Simulation summary

With r2SCAN, we obtain for CaMgPd2Al2 (P-3m1) a ρ_ph(300 K) in the ab plane of 9.463 μΩ cm, a ρ_ph(300 K) along c of 40.77 μΩ cm, an electron-phonon coupling parameter of 0.517 and an electron mean free path at 300 K of 9.872 nm.

With PBEsol, we obtain for Zn2Sc2Zr (I4/mmm) (at the lattice parameters of Mg2Sc2Zr) a ρ_ph(300 K) in the ab plane of 69.26 μΩ cm, a ρ_ph(300 K) along c of 124.9 μΩ cm, an electron-phonon coupling parameter of 0.815 and an electron mean free path at 300 K of 2.239 nm.

Calculations on HfZrCu (P4/nmm) with r2SCAN yield a ρ_ph(300 K) in the ab plane of 28.62 μΩ cm, a ρ_ph(300 K) along c of 46.00 μΩ cm, an electron-phonon coupling parameter of 0.348 and an electron mean free path at 300 K of 6.563 nm.

Calculations on LaScTe (P4/nmm) with r2SCAN yield a ρ_ph(300 K) in the ab plane of 32.71 μΩ cm, a ρ_ph(300 K) along c of 57.72 μΩ cm, an electron-phonon coupling parameter of 0.242 and an electron mean free path at 300 K of 6.173 nm.

With r2SCAN, we obtain for Ti4C3N (P4/mmm) a ρ_ph(300 K) in the ab plane of 16.07 μΩ cm, a ρ_ph(300 K) along c of 15.13 μΩ cm, an electron-phonon coupling parameter of 0.388 and an electron mean free path at 300 K of 9.573 nm.

With r2SCAN, we obtain for Mo4ZnInC2 (P-6m2) a ρ_ph(300 K) in the ab plane of 19.91 μΩ cm, a ρ_ph(300 K) along c of 162.3 μΩ cm, an electron-phonon coupling parameter of 0.517 and an electron mean free path at 300 K of 4.751 nm.

With PBEsol, we obtain for In3P2As (P-3m1) (+1% uniaxial strain along [0001], other dimensions held) a ρ_ph(300 K) in the ab plane of 31.85 μΩ cm, a ρ_ph(300 K) along c of 31.83 μΩ cm, an electron-phonon coupling parameter of 0.938 and an electron mean free path at 300 K of 3.739 nm.

With r2SCAN, we obtain for ZrNbMoN3 (P-3m1) a ρ_ph(300 K) in the ab plane of 55.90 μΩ cm, a ρ_ph(300 K) along c of 155.5 μΩ cm, an electron-phonon coupling parameter of 0.890 and an electron mean free path at 300 K of 2.402 nm.

With r2SCAN, we obtain for Zr3CuGa5 (P-62m) a ρ_ph(300 K) in the ab plane of 111.6 μΩ cm, a ρ_ph(300 K) along c of 123.5 μΩ cm, an electron-phonon coupling parameter of 1.048 and an electron mean free path at 300 K of 1.628 nm.

Calculations on SrCa2Au3 (P4/mmm) (at the lattice parameters of SrCa2Zn3) with r2SCAN yield a ρ_ph(300 K) in the ab plane of 16.13 μΩ cm, a ρ_ph(300 K) along c of 20.52 μΩ cm, an electron-phonon coupling parameter of 0.453 and an electron mean free path at 300 K of 6.771 nm.

Calculations on Sc3Ru2In3 (P-62m) with r2SCAN yield a ρ_ph(300 K) in the ab plane of 42.64 μΩ cm, a ρ_ph(300 K) along c of 50.61 μΩ cm, an electron-phonon coupling parameter of 0.656 and an electron mean free path at 300 K of 3.980 nm.

With PBEsol, we obtain for Mg5Zn (R32) a ρ_ph(300 K) in the ab plane of 7.966 μΩ cm, a ρ_ph(300 K) along c of 5.989 μΩ cm, an electron-phonon coupling parameter of 0.307 and an electron mean free path at 300 K of 16.90 nm.

With r2SCAN, we obtain for Ba4SiP (P4/mmm) (remark: doubtful) a ρ_ph(300 K) in the ab plane of 94.73 μΩ cm, a ρ_ph(300 K) along c of 106.9 μΩ cm, an electron-phonon coupling parameter of 0.303 and an electron mean free path at 300 K of 4.093 nm.

Calculations on CaCu2SiAs (I4mm) (on the lattice of CaPd2SiAs) with PBEsol yield a ρ_ph(300 K) in the ab plane of 18.52 μΩ cm, a ρ_ph(300 K) along c of 18.65 μΩ cm, an electron-phonon coupling parameter of 0.313 and an electron mean free path at 300 K of 10.62 nm.

With r2SCAN, we obtain for TaNb3TiN5 (P3m1) a ρ_ph(300 K) in the ab plane of 42.31 μΩ cm, a ρ_ph(300 K) along c of 152.6 μΩ cm, an electron-phonon coupling parameter of 0.410 and an electron mean free path at 300 K of 8.769 nm.

With r2SCAN, we obtain for LaScPt2Ga2 (P-3m1) a ρ_ph(300 K) in the ab plane of 34.76 μΩ cm, a ρ_ph(300 K) along c of 40.33 μΩ cm, an electron-phonon coupling parameter of 0.521 and an electron mean free path at 300 K of 4.617 nm.

Calculations on YV2Al4 (I4/mmm) (at the lattice parameters of YNb2Al4) with r2SCAN yield a ρ_ph(300 K) in the ab plane of 37.29 μΩ cm, a ρ_ph(300 K) along c of 39.46 μΩ cm, an electron-phonon coupling parameter of 0.307 and an electron mean free path at 300 K of 5.609 nm.

With r2SCAN, we obtain for AlLaPt (P4/nmm) a ρ_ph(300 K) in the ab plane of 24.04 μΩ cm, a ρ_ph(300 K) along c of 63.31 μΩ cm, an electron-phonon coupling parameter of 0.526 and an electron mean free path at 300 K of 4.879 nm.

With r2SCAN, we obtain for ScZnGa5 (P4/mmm) (at the lattice parameters of YZnGa5) a ρ_ph(300 K) in the ab plane of 27.77 μΩ cm, a ρ_ph(300 K) along c of 27.95 μΩ cm, an electron-phonon coupling parameter of 0.910 and an electron mean free path at 300 K of 4.809 nm.

With PBEsol, we obtain for Mg3Ca (I4/mmm) a ρ_ph(300 K) in the ab plane of 10.19 μΩ cm, a ρ_ph(300 K) along c of 13.66 μΩ cm, an electron-phonon coupling parameter of 0.314 and an electron mean free path at 300 K of 10.99 nm.

With r2SCAN, we obtain for Rh (rhodium) (P63/mmc) (-1% equibiaxial strain in (0001)) a ρ_ph(300 K) in the ab plane of 7.537 μΩ cm, a ρ_ph(300 K) along c of 6.786 μΩ cm, an electron-phonon coupling parameter of 0.433 and an electron mean free path at 300 K of 6.135 nm. In experiments on unstrained Rh (Fm-3m), the resistivity is 4.35 μΩ cm (conductivity, rounded to integer) and the electron–phonon coupling constant is 0.27 (empirical, from tunnelling, Tc and specific heat). In experiments on unstrained Rh (fcc, Fm-3m), the resistivity is 4.7 μΩ cm (293 K).

Calculations on Sc2N (P-3m1) with r2SCAN yield a ρ_ph(300 K) in the ab plane of 33.71 μΩ cm, a ρ_ph(300 K) along c of 48.91 μΩ cm, an electron-phonon coupling parameter of 0.360 and an electron mean free path at 300 K of 3.962 nm.

Calculations on ZrAgCu (P-6m2) with PBEsol yield a ρ_ph(300 K) in the ab plane of 31.98 μΩ cm, a ρ_ph(300 K) along c of 20.90 μΩ cm, an electron-phonon coupling parameter of 0.578 and an electron mean free path at 300 K of 4.306 nm.

Calculations on Mo4Cu (I4/m) with r2SCAN yield a ρ_ph(300 K) in the ab plane of 46.10 μΩ cm, a ρ_ph(300 K) along c of 28.84 μΩ cm, an electron-phonon coupling parameter of 0.896 and an electron mean free path at 300 K of 2.825 nm.